First-principles data

AuCu4Mg4 in No. 139; HSE06; computed E_gap: 0.00 eV